Crystal	System	Theory	Remark	Segregation energy from its most stable form, which pushes one Ni off its site into an interstice, in bulk NiSi (negative if bound) (most stable site) [eV]
interstitial O at the (011) twin boundary in MnP-type NiSi	one solute atom per 0.66 nm²	RPBE	not checked against measurements	-0.43